Q: What does r2SCAN meta-GGA give for the (101) face of K2NiF4-type dicalcium silicate in No. 139 (terminated by half a plane of Ca over O, from the bulk band edges)?
A: The ionization potential is 3.44 eV.